First-principles data

HSE06 predicts that monoclinic DyAg(C2O4)(SO4)·H2O (space group C2/m) (remark: 4f levels left out) has a calculated direct band gap of 4.66 eV.

HSE06 predicts that triclinic C8H6BrIN2O3 (space group P-1) has a calculated direct band gap of 2.82 eV, a calculated energy gap including spin-orbit interaction of 2.80 eV and a calculated lowest direct energy gap with spin–orbit effects of 2.80 eV.

HSE06 predicts that monoclinic Ba2GeSb2 (space group P21/c) has a calculated direct band gap of 0.92 eV, a calculated energy gap including spin-orbit interaction of 0.65 eV and a calculated lowest direct energy gap with spin–orbit effects of 0.88 eV.

HSE06 predicts that orthorhombic Ba2YCr3O7 (space group Pmmm) has a calculated direct band gap of 1.90 eV.

HSE06 predicts that cubic Tl2Mg2Mo3O12 (space group P213) has a calculated direct band gap of 5.24 eV, a calculated energy gap including spin-orbit interaction of 4.97 eV and a calculated lowest direct energy gap with spin–orbit effects of 4.97 eV.

HSE06 predicts that YBO3 (space group Pnma) has a calculated direct band gap of 6.67 eV and a calculated energy gap including spin-orbit interaction of 6.67 eV.

HSE06 gives orthorhombic FrH2I (space group Pmmn) a calculated direct band gap of 5.39 eV, a calculated energy gap including spin-orbit interaction of 5.03 eV and a calculated lowest direct energy gap with spin–orbit effects of 5.06 eV.

HSE06 gives monoclinic SrIrCl6 (space group C2/c) a calculated direct band gap of 0.87 eV.

HSE06 gives tetragonal CaMnFeF6 (space group P42nm) a calculated direct band gap of 3.81 eV.

HSE06 gives rhombohedral Ce3PuO8 (space group R-3m) a calculated direct band gap of 2.66 eV.

HSE06 predicts that Tm4Zr3O12 (space group P-1) (remark: 4f levels left out) has a calculated direct band gap of 6.03 eV.

HSE06 gives orthorhombic RbAgCu2Cl4 (space group I222) a calculated direct band gap of 4.15 eV and a calculated energy gap including spin-orbit interaction of 3.28 eV.